{"formula": "an adlayer of atomic I on Ru(0001)", "case": "1.02 nm² cell", "xc": "rev-vdW-DF2", "mean formation energy per adsorbate (1.0 per nm², against I2(g)) [eV]": -2.58, "mean formation energy per adsorbate (2.0 per nm², against I2(g)) [eV]": -2.58, "mean formation energy per adsorbate (2.9 per nm², against I2(g)) [eV]": -2.58, "mean formation energy per adsorbate (3.9 per nm², against I2(g)) [eV]": -2.57, "mean formation energy per adsorbate (4.9 per nm², against I2(g)) [eV]": -2.47, "mean formation energy per adsorbate (5.9 per nm², against I2(g)) [eV]": -2.32}
{"formula": "an adlayer of atomic C on Si-terminated NiSi2(111)", "case": "1.15 nm² cell", "xc": "r2SCAN+rVV10//rev-vdW-DF2", "remark": "not checked against measurements; the surface itself rearranges; may be far too high, as forms that rebuild the surface were set aside", "mean formation energy per adsorbate (7.8 per nm², against CH4(g) and H2(g)) [eV]": 2.66}
{"formula": "CH3O overlayer on Rh(211)", "case": "1.07 nm² cell", "xc": "rev-vdW-DF2", "remark": "the surface itself rearranges; lies above a mixture of thinner and denser layers in rev-vdW-DF2", "mean formation energy per adsorbate (11.2 per nm², against CH4(g), H2O(g) and H2(g)) [eV]": 1.40}
{"formula": "adsorbed CH3C on the Al/Ir-terminated (110) surface of IrAl", "case": "1.02 nm² cell", "xc": "r2SCAN+rVV10//rev-vdW-DF2", "remark": "not checked against measurements; at best metastable in rev-vdW-DF2; a forced packing, past saturation", "mean formation energy per adsorbate (11.7 per nm², against CH4(g) and H2(g)) [eV]": 3.30}
{"formula": "EtCp adlayer on Co/Si-terminated CoSi(100)", "case": "1.56 nm² cell", "xc": "RPBE//rev-vdW-DF2", "remark": "not checked against measurements; at best metastable in rev-vdW-DF2", "mean formation energy per adsorbate (5.1 per nm², against CH4(g) and H2(g)) [eV]": 9.31}
{"formula": "SiF overlayer on δ-Ni2Si(100) with Ni termination (Miller indices for b < a < c)", "case": "1.05 nm² cell", "xc": "r2SCAN+rVV10//rev-vdW-DF2", "remark": "not checked against measurements; the surface itself rearranges; at best metastable in rev-vdW-DF2", "mean formation energy per adsorbate (15.3 per nm², against HF(g), SiH4(g) and H2(g)) [eV]": -1.40}
{"formula": "atomic Cl adlayer on Pt(111)", "case": "1.29 nm² cell", "xc": "rev-vdW-DF2", "remark": "the surface itself rearranges; lies above a mixture of thinner and denser layers in rev-vdW-DF2", "mean formation energy per adsorbate (12.4 per nm², against Cl2(g)) [eV]": -0.69}
{"formula": "adlayer of TiCp on Si/Ti-terminated C54-TiSi2(131) (axes a < b < c)", "case": "1.11 nm² cell", "xc": "rev-vdW-DF2", "remark": "not checked against measurements", "mean formation energy per adsorbate (0.9 per nm², against Ti(s), CH4(g) and H2(g)) [eV]": 3.44, "mean formation energy per adsorbate (1.8 per nm², against Ti(s), CH4(g) and H2(g)) [eV]": 3.40, "mean formation energy per adsorbate (2.7 per nm², against Ti(s), CH4(g) and H2(g)) [eV]": 3.35, "mean formation energy per adsorbate (3.6 per nm², against Ti(s), CH4(g) and H2(g)) [eV]": 3.64, "mean formation energy per adsorbate (4.5 per nm², against Ti(s), CH4(g) and H2(g)) [eV]": 4.07}
{"formula": "adlayer of SiF on the Si-terminated (110) surface of Mo3Si", "case": "1.35 nm² cell", "xc": "rev-vdW-DF2", "remark": "not checked against measurements; at best metastable in rev-vdW-DF2", "mean formation energy per adsorbate (12.6 per nm², against HF(g), SiH4(g) and H2(g)) [eV]": -1.29, "mean formation energy per adsorbate (13.3 per nm², against HF(g), SiH4(g) and H2(g)) [eV]": -1.22}
{"formula": "NH2-covered N-terminated ε-TaN(10-11) surface", "case": "1.12 nm² cell", "xc": "optB88-vdW//rev-vdW-DF2", "remark": "not checked against measurements; the surface itself rearranges; at best metastable in rev-vdW-DF2; a forced packing, past saturation", "mean formation energy per adsorbate (12.5 per nm², against NH3(g) and H2(g)) [eV]": -0.68}
{"formula": "an adlayer of C2H5 on Ir(111)", "case": "1.03 nm² cell", "xc": "rev-vdW-DF2", "remark": "a forced packing, past saturation", "mean formation energy per adsorbate (9.7 per nm², against CH4(g) and H2(g)) [eV]": 1.98}
{"formula": "CHC overlayer on Ni(111)", "case": "0.85 nm² cell", "xc": "optB88-vdW//rev-vdW-DF2", "remark": "not checked against measurements", "mean formation energy per adsorbate (1.2 per nm², against CH4(g) and H2(g)) [eV]": 2.61, "mean formation energy per adsorbate (2.4 per nm², against CH4(g) and H2(g)) [eV]": 2.61, "mean formation energy per adsorbate (3.5 per nm², against CH4(g) and H2(g)) [eV]": 2.66, "mean formation energy per adsorbate (4.7 per nm², against CH4(g) and H2(g)) [eV]": 2.71, "mean formation energy per adsorbate (5.9 per nm², against CH4(g) and H2(g)) [eV]": 2.93, "mean formation energy per adsorbate (7.1 per nm², against CH4(g) and H2(g)) [eV]": 3.07}
{"formula": "an adlayer of OH on Al/Co-terminated CoAl(110)", "case": "0.91 nm² cell", "xc": "RPBE//rev-vdW-DF2", "remark": "not checked against measurements; the surface itself rearranges; lies above a mixture of thinner and denser layers in rev-vdW-DF2", "mean formation energy per adsorbate (11.0 per nm², against H2O(g) and H2(g)) [eV]": -0.33}
{"formula": "adlayer of CuCp on Al-terminated θ-CuAl2(001)", "case": "1.83 nm² cell", "xc": "rev-vdW-DF2", "remark": "not checked against measurements; lies above a mixture of thinner and denser layers in rev-vdW-DF2", "mean formation energy per adsorbate (1.1 per nm², against Cu(s), CH4(g) and H2(g)) [eV]": 5.31, "mean formation energy per adsorbate (2.2 per nm², against Cu(s), CH4(g) and H2(g)) [eV]": 5.34}
{"formula": "CH adsorbed on Si-terminated tetragonal MoSi2(112)", "case": "1.24 nm² cell", "xc": "RPBE//rev-vdW-DF2", "remark": "not checked against measurements", "mean formation energy per adsorbate (0.8 per nm², against CH4(g) and H2(g)) [eV]": 1.18, "mean formation energy per adsorbate (3.2 per nm², against CH4(g) and H2(g)) [eV]": 1.32, "mean formation energy per adsorbate (9.7 per nm², against CH4(g) and H2(g)) [eV]": 1.71}
{"formula": "an adlayer of SiF on Mo(111)", "case": "1.2 nm² cell", "xc": "rev-vdW-DF2", "remark": "a forced packing, past saturation", "mean formation energy per adsorbate (13.3 per nm², against HF(g), SiH4(g) and H2(g)) [eV]": -2.17}
{"formula": "adsorbed layer of Cl atoms on Si-terminated Mo5Si3(110)", "case": "1.01 nm² cell", "xc": "optB88-vdW//rev-vdW-DF2", "remark": "not checked against measurements", "mean formation energy per adsorbate (9.0 per nm², against Cl2(g)) [eV]": -1.88, "mean formation energy per adsorbate (9.9 per nm², against Cl2(g)) [eV]": -1.72}
{"formula": "adlayer of CN on the Si-terminated (10-12) surface of NbSi2", "case": "1.53 nm² cell", "xc": "rev-vdW-DF2", "remark": "not checked against measurements", "mean formation energy per adsorbate (0.7 per nm², against CH4(g), NH3(g) and H2(g)) [eV]": 1.82, "mean formation energy per adsorbate (2.6 per nm², against CH4(g), NH3(g) and H2(g)) [eV]": 1.86, "mean formation energy per adsorbate (3.9 per nm², against CH4(g), NH3(g) and H2(g)) [eV]": 1.90, "mean formation energy per adsorbate (5.2 per nm², against CH4(g), NH3(g) and H2(g)) [eV]": 2.04, "mean formation energy per adsorbate (6.5 per nm², against CH4(g), NH3(g) and H2(g)) [eV]": 2.18}
{"formula": "layer of Hf adatoms on the Hf/N-terminated (100) surface of HfN", "case": "1.03 nm² cell", "xc": "optB88-vdW//rev-vdW-DF2", "remark": "not checked against measurements; lies above a mixture of thinner and denser layers in rev-vdW-DF2; the program warned about an electronic state", "mean formation energy per adsorbate (1.9 per nm², against Hf(s)) [eV]": 1.40, "mean formation energy per adsorbate (3.9 per nm², against Hf(s)) [eV]": 0.86, "mean formation energy per adsorbate (5.8 per nm², against Hf(s)) [eV]": 0.59, "mean formation energy per adsorbate (6.8 per nm², against Hf(s)) [eV]": 0.51, "mean formation energy per adsorbate (7.8 per nm², against Hf(s)) [eV]": 0.33, "mean formation energy per adsorbate (8.8 per nm², against Hf(s)) [eV]": 0.20}
{"formula": "TiSi(210) slab (bulk axes b < c < a) with a layer of H adatoms on its Si-terminated surface", "case": "0.97 nm² cell", "xc": "rev-vdW-DF2", "remark": "not checked against measurements", "mean formation energy per adsorbate (1.0 per nm², against H2(g)) [eV]": -0.24, "mean formation energy per adsorbate (4.1 per nm², against H2(g)) [eV]": -0.23, "mean formation energy per adsorbate (6.2 per nm², against H2(g)) [eV]": -0.16, "mean formation energy per adsorbate (8.2 per nm², against H2(g)) [eV]": -0.15, "mean formation energy per adsorbate (10.3 per nm², against H2(g)) [eV]": -0.15, "mean formation energy per adsorbate (12.3 per nm², against H2(g)) [eV]": -0.14}
{"formula": "an adlayer of SiH3 on Si-terminated ZrSi2(021) (axes c < a < b)", "case": "0.92 nm² cell", "xc": "RPBE//rev-vdW-DF2", "remark": "not checked against measurements", "mean formation energy per adsorbate (7.6 per nm², against SiH4(g) and H2(g)) [eV]": 0.15}
{"formula": "an adlayer of atomic Br on Si-terminated tetragonal WSi2(112)", "case": "1.24 nm² cell", "xc": "r2SCAN+rVV10//rev-vdW-DF2", "remark": "not checked against measurements", "mean formation energy per adsorbate (0.8 per nm², against Br2(g)) [eV]": -2.25, "mean formation energy per adsorbate (3.2 per nm², against Br2(g)) [eV]": -2.16, "mean formation energy per adsorbate (4.8 per nm², against Br2(g)) [eV]": -2.10}
{"formula": "CH3O* adlayer on β-Mo2N(001) (Mo/N termination)", "case": "1.08 nm² cell", "xc": "rev-vdW-DF2", "remark": "not checked against measurements; the surface itself rearranges; a forced packing, past saturation", "mean formation energy per adsorbate (12.0 per nm², against CH4(g), H2O(g) and H2(g)) [eV]": 0.75, "mean formation energy per adsorbate (13.0 per nm², against CH4(g), H2O(g) and H2(g)) [eV]": 1.09}
{"formula": "an adlayer of atomic I on Al/Rh-terminated RhAl(110)", "case": "1.01 nm² cell", "xc": "RPBE//rev-vdW-DF2", "remark": "not checked against measurements", "mean formation energy per adsorbate (6.9 per nm², against I2(g)) [eV]": -0.92, "mean formation energy per adsorbate (7.9 per nm², against I2(g)) [eV]": -0.68}
{"formula": "an adlayer of atomic O on Co(0001)", "case": "0.85 nm² cell", "xc": "r2SCAN+rVV10//rev-vdW-DF2", "remark": "not checked against measurements", "mean formation energy per adsorbate (1.2 per nm², against O2(g)) [eV]": -2.83, "mean formation energy per adsorbate (18.8 per nm², against O2(g)) [eV]": -1.83}
{"formula": "adsorbed SiH on the Co/Si-terminated (110) surface of CoSi2", "case": "1.21 nm² cell", "xc": "optB88-vdW//rev-vdW-DF2", "remark": "not checked against measurements", "mean formation energy per adsorbate (0.8 per nm², against SiH4(g) and H2(g)) [eV]": -0.62, "mean formation energy per adsorbate (2.5 per nm², against SiH4(g) and H2(g)) [eV]": -0.65, "mean formation energy per adsorbate (4.9 per nm², against SiH4(g) and H2(g)) [eV]": -0.65, "mean formation energy per adsorbate (7.4 per nm², against SiH4(g) and H2(g)) [eV]": -0.69, "mean formation energy per adsorbate (9.9 per nm², against SiH4(g) and H2(g)) [eV]": -0.64, "mean formation energy per adsorbate (10.7 per nm², against SiH4(g) and H2(g)) [eV]": -0.57}
{"formula": "I adatom layer on NiSi(111) terminated by both Ni and Si atoms", "case": "1.16 nm² cell", "xc": "rev-vdW-DF2", "remark": "not checked against measurements", "mean formation energy per adsorbate (6.0 per nm², against I2(g)) [eV]": -1.32, "mean formation energy per adsorbate (6.9 per nm², against I2(g)) [eV]": -1.21, "mean formation energy per adsorbate (7.8 per nm², against I2(g)) [eV]": -1.10}
{"formula": "adlayer of Cp on Al-terminated γ-TiAl(110)", "case": "1.37 nm² cell", "xc": "r2SCAN+rVV10//rev-vdW-DF2", "remark": "not checked against measurements; the surface itself rearranges; the slab's lower magnetic state isn't used", "mean formation energy per adsorbate (5.1 per nm², against CH4(g) and H2(g)) [eV]": 6.71}
{"formula": "overlayer of SiH on Si-terminated MnP-type RhSi(011) (axes b < a < c)", "case": "1.58 nm² cell", "xc": "optB88-vdW//rev-vdW-DF2", "remark": "not checked against measurements; at best metastable in rev-vdW-DF2", "mean formation energy per adsorbate (13.9 per nm², against SiH4(g) and H2(g)) [eV]": -0.17}
{"formula": "layer of NH adsorbates on the mixed Sc–Si termination of ScSi(010) (axis convention c < a < b)", "case": "1.16 nm² cell", "xc": "RPBE//rev-vdW-DF2", "remark": "not checked against measurements; lies above a mixture of thinner and denser layers in rev-vdW-DF2", "mean formation energy per adsorbate (6.9 per nm², against NH3(g) and H2(g)) [eV]": -0.11, "mean formation energy per adsorbate (12.0 per nm², against NH3(g) and H2(g)) [eV]": 0.06}
{"formula": "adsorbed N(CH3)2 on the Si/Ti-terminated (0001) surface of Ti5Si3", "case": "1.44 nm² cell", "xc": "optB88-vdW//rev-vdW-DF2", "remark": "not checked against measurements; the surface itself rearranges; a forced packing, past saturation; its magnetic state may differ from rev-vdW-DF2's", "mean formation energy per adsorbate (6.9 per nm², against CH4(g), NH3(g) and H2(g)) [eV]": 1.85}
{"formula": "atomic Pt adsorbed on Si-terminated PtSi(011) (axes b < a < c)", "case": "1.58 nm² cell", "xc": "RPBE//rev-vdW-DF2", "remark": "not checked against measurements; the surface itself rearranges; lies above a mixture of thinner and denser layers in rev-vdW-DF2; may be far too high, as forms that rebuild the surface were set aside", "mean formation energy per adsorbate (7.6 per nm², against Pt(s)) [eV]": -0.06, "mean formation energy per adsorbate (10.1 per nm², against Pt(s)) [eV]": -0.13}